Calculated properties

r²SCAN run on Sr2Ir4AlSi3 (space group P-4m2), (001) surface, ending in half a plane of Sr over Si finished: vacuum work function = 1.62 eV
r²SCAN run on ScHf3N4 (space group Pm-3m, no. 221), (100) slab, terminated by Hf2N2 over ScHfN2 finished: vacuum work function = 1.98 eV
r²SCAN run on CaCuAuSi2 (space group I-4m2), (001) surface, ending in half a plane of Ca over Si finished: vacuum work function = 2.70 eV
r²SCAN run on Sc5Rh4Si10 (space group P4/mbm, no. 127), (110) slab, terminated by half a plane of Sc over 2 Si finished: vacuum work function = 3.79 eV
r²SCAN run on Co21Ge2B6 (space group Fm-3m, no. 225), (100) slab, terminated by B over 4 Co finished: vacuum work function = 4.52 eV
r²SCAN run on ZrMoP (space group P-62m, no. 189), (11-20) slab, terminated by Mo over 2 Zr finished: vacuum work function = 3.92 eV
r²SCAN run on La2Au5Al8Si2 (space group Cmmm, no. 65), (010) slab, terminated by La over Si finished: vacuum work function = 2.12 eV
r²SCAN run on C14 HfFe2 (space group P63/mmc), (10-11) surface, ending in half a plane of Hf over 2 Fe finished: vacuum work function = 4.00 eV